First-principles data

[HSE] triclinic BiAg₂SrF₈ [P-1]: calculated least direct gap = 0.16 eV
[HSE] trigonal MoTl₂F₆ [P-3m1]: calculated least direct gap = 2.22 eV
[HSE] tetragonal ReCs₂I₂Br₄ [I4/mmm]: calculated least direct gap = 2.67 eV
[HSE] monoclinic C₁₄H₁₂Cl₂N₂ [P2₁/c]: calculated least direct gap = 2.97 eV, calculated band gap with spin-orbit coupling = 2.93 eV
[HSE] orthorhombic Al₅Sb₃Po₃ [Pmm2]: calculated least direct gap = 0.86 eV, calculated band gap with spin-orbit coupling = 0.54 eV, calculated least direct gap with spin-orbit coupling = 0.64 eV
[HSE] monoclinic Pu₂AcCs₃S₆ [C2/m]: calculated least direct gap = 2.86 eV
[HSE] monoclinic CeTl₃Br₆ [P2₁/c]: calculated least direct gap = 4.38 eV
[HSE] cubic LuNaFr₂I₆ [Fm-3m]: calculated least direct gap = 4.44 eV, calculated band gap with spin-orbit coupling = 4.18 eV, calculated least direct gap with spin-orbit coupling = 4.18 eV
[HSE] Ga2AmSe4 [Cccm]: calculated least direct gap = 1.24 eV
[HSE] LiNiAsO4 [Imma]: calculated least direct gap = 4.62 eV
[HSE] trigonal UPdSrO₆ [P-31c]: calculated least direct gap = 3.08 eV, calculated band gap with spin-orbit coupling = 2.87 eV, calculated least direct gap with spin-orbit coupling = 2.87 eV
[HSE] tetragonal KHCl₂ [I4/mcm]: calculated least direct gap = 7.02 eV, calculated band gap with spin-orbit coupling = 6.99 eV
[HSE] ZnBe2F6 [C2/c]: calculated least direct gap = 8.74 eV, calculated band gap with spin-orbit coupling = 8.53 eV
[HSE] monoclinic KSi₂O₅H [C2/m]: calculated least direct gap = 6.72 eV, calculated band gap with spin-orbit coupling = 6.63 eV
[HSE] C18H24CuN12O10V2 [P-1]: calculated least direct gap = 4.27 eV
[HSE] rhombohedral Zn₂SrK₂H₈ [R-3m]: calculated least direct gap = 5.16 eV, calculated band gap with spin-orbit coupling = 4.94 eV